Simulation summary

Compound	Symmetry	Case	Theory	Remark	Result
Ba2Mg6Si2Ge	Imm2	-	r²SCAN	-	mass density 3.190 g/cm^3; mean NN distance 2.873 Å; lattice parameter a 9.219 Å; b-axis length 14.66 Å; unit-cell parameter c 8.462 Å
Ruddlesden-Popper Ba₂ZrO₄	I4/mmm	[001]–[100] shear strain: +3%	rigid-ion Morse (force field)	-	energy relative to the unstrained structure 1.419 meV per atom; shear stress 0.890 GPa
VTe	Cmcm	-1.2% uniaxial strain along [100]	PBEsol	doubtful	distance from vanadium to the closest atom in its first coordination shell 2.752 Å
Co1 Cs1 O4 Rb2	I-4m2	-	r²SCAN	-	volume per atom 20.6 Å³ per atom
Ga1 Hg1 Mn2	P4/mmm	-	LDA	doubtful: it includes the strain energy of another functional's geometry	formation energy per atom 0.07 eV/atom
Al2 Mg6 Sr1	P4/mmm	(001) plane strained biaxially by +1.5%, remaining dimensions unchanged	r²SCAN	doubtful	mean density of states in a window of roughly ±0.2 eV centred on E_F 0.353 states/eV per atom
Co5Ni4	I4/mmm	-	EAM (force field)	-	volume per atom 11.8 Å³ per atom
Co8 Mn1 W3	P-4m2	-	HSE06	-	mean density of states in a window of roughly ±0.4 eV centred on E_F 0.408 states/eV per atom; spin polarisation of the electronic states near the Fermi level -27.42 %; largest local magnetic moment (spin contribution) 3.962 Bohr magnetons